triclinic Ca4TiO5 (P1, triclinic) by r2SCAN+U -> ρ 3.62 g/cm^3, ΔE vs. competing phases 65 meV per atom
orthorhombic Ba2SrSiO (Pnma, orthorhombic) by r2SCAN+rVV10 -> ρ 4.68 g/cm^3, energy of cohesion 4.26 eV/atom
Cs2NaOsO6 (P1) by r²SCAN -> ρ 5.44 g/cm^3, ΔE vs. competing phases 52 meV per atom, energy of cohesion 4.16 eV/atom
LiMnCrO4 (P3121) by r2SCAN+U -> ρ 4.29 g/cm^3, ΔE vs. competing phases -34 meV per atom
Li19Sc4RhGe8 (F-43m), no spin by r²SCAN -> ρ 3.41 g/cm^3, energy of cohesion 3.05 eV/atom, DOS at the Fermi level 0.201 per eV per atom
tetragonal MnCoAl2 (P4/mmm, tetragonal) by r²SCAN -> ρ 5.58 g/cm^3, ΔE vs. competing phases 58 meV per atom, energy of cohesion 4.16 eV/atom, DOS at the Fermi level 0.34 per eV per atom
tetragonal CsRuO2 (I-42d, tetragonal) by HSE -> ρ 5.97 g/cm^3, ΔE vs. competing phases 355 meV per atom
orthorhombic Mg6As (Pmmn, orthorhombic) by r²SCAN -> ρ 2.27 g/cm^3, ΔE vs. competing phases 51 meV per atom, energy of cohesion 2.11 eV/atom, DOS at the Fermi level 0.29 per eV per atom
monoclinic CaY2HfSe6 (C2/m, monoclinic) by r²SCAN -> ρ 5.23 g/cm^3, energy of cohesion 5.15 eV/atom
V2SiO4 (Imma) by r²SCAN -> ρ 4.56 g/cm^3, ΔE vs. competing phases 25 meV per atom, energy of cohesion 6.22 eV/atom
Zr(HPO4)F2 (P2) by r2SCAN+rVV10 -> ρ 3.65 g/cm^3, ΔE vs. competing phases 44 meV per atom, energy of cohesion 5.66 eV/atom
trigonal Ti3Nb2Mn5 (P-3m1, trigonal) by r²SCAN -> ρ 6.90 g/cm^3, energy of cohesion 4.35 eV/atom, DOS at the Fermi level 0.576 per eV per atom
tetragonal MnCoAs (P4/nmm, tetragonal) by r²SCAN -> ρ 7.57 g/cm^3, ΔE vs. competing phases -34 meV per atom, energy of cohesion 3.94 eV/atom, DOS at the Fermi level 0.47 per eV per atom
triclinic YReNSeF2 (P-1, triclinic) by r2SCAN+rVV10 -> ρ 7.01 g/cm^3, ΔE vs. competing phases 95 meV per atom, energy of cohesion 5.92 eV/atom
triclinic BiAsS3 (P1, triclinic) by r2SCAN+rVV10 -> ρ 5.13 g/cm^3, ΔE vs. competing phases 15 meV per atom, energy of cohesion 3.27 eV/atom
tetragonal ZnMnF4 (I41md, tetragonal) by r2SCAN+U -> ρ 4.40 g/cm^3, ΔE vs. competing phases 6 meV per atom
tetragonal MnPdGa4 (I4/mmm, tetragonal) by r²SCAN -> ρ 7.16 g/cm^3, ΔE vs. competing phases 89 meV per atom, energy of cohesion 3.35 eV/atom, DOS at the Fermi level 0.23 per eV per atom
rhombohedral Si(SO4)2 (R-3, rhombohedral) by r2SCAN+rVV10 -> ρ 2.99 g/cm^3, energy of cohesion 4.79 eV/atom
monoclinic Si2B11P (Cm, monoclinic) by r²SCAN -> ρ 2.55 g/cm^3, ΔE vs. competing phases 4 meV per atom, energy of cohesion 5.95 eV/atom
monoclinic Cs4Cu4MgCoScF24 (P2/m, monoclinic) by r2SCAN+U -> ρ 4.13 g/cm^3, ΔE vs. competing phases 26 meV per atom
monoclinic Fe3VS4 (Cc, monoclinic) by r2SCAN+rVV10 -> ρ 4.84 g/cm^3, ΔE vs. competing phases 39 meV per atom, energy of cohesion 4.70 eV/atom
tetragonal FeCo2Cu (P4/nmm, tetragonal) by r²SCAN -> ρ 8.71 g/cm^3, ΔE vs. competing phases 80 meV per atom, energy of cohesion 4.53 eV/atom, DOS at the Fermi level 0.55 per eV per atom
GaSn3As5 (P1) by r2SCAN+rVV10 -> ρ 5.59 g/cm^3, ΔE vs. competing phases 30 meV per atom, energy of cohesion 3.33 eV/atom
monoclinic Ga2Se2S (Cc, monoclinic) by r2SCAN+rVV10 -> ρ 4.62 g/cm^3, ΔE vs. competing phases 2 meV per atom, energy of cohesion 3.64 eV/atom
orthorhombic BaRuF5 (P212121, orthorhombic) by r²SCAN -> ρ 5.54 g/cm^3, ΔE vs. competing phases 34 meV per atom, energy of cohesion 4.73 eV/atom
AgGeF3 (Pa-3) by r²SCAN -> ρ 4.31 g/cm^3, ΔE vs. competing phases 73 meV per atom, energy of cohesion 3.75 eV/atom
alpha-SnSe (Pnma, orthorhombic) by r²SCAN -> ρ 5.80 g/cm^3, ΔE vs. competing phases -90 meV per atom, energy of cohesion 3.34 eV/atom; vs lab value: density = 6.179 g/cm³ (orthorhombic, 300 K), cohesive energy = 619 kJ/mol (heats of formation)
monoclinic LaCoInO5 (C2/c, monoclinic) by r2SCAN+U -> ρ 5.57 g/cm^3, ΔE vs. competing phases 150 meV per atom
PrZn3WN5 (P21) by r²SCAN -> ρ 6.81 g/cm^3, ΔE vs. competing phases 87 meV per atom
Y2FeS5 (I4/mmm) by r2SCAN+rVV10 -> ρ 4.30 g/cm^3, ΔE vs. competing phases 321 meV per atom, energy of cohesion 5.03 eV/atom, DOS at the Fermi level 0.36 per eV per atom
monoclinic Ba3YN3 (C2/m, monoclinic) by r²SCAN -> ρ 4.70 g/cm^3, ΔE vs. competing phases 82 meV per atom, energy of cohesion 4.44 eV/atom, DOS at the Fermi level 0.35 per eV per atom
trigonal GdAlO2 (P-3, trigonal) by r²SCAN -> ρ 7.09 g/cm^3, ΔE vs. competing phases 90 meV per atom, energy of cohesion 6.33 eV/atom, DOS at the Fermi level 0.05 per eV per atom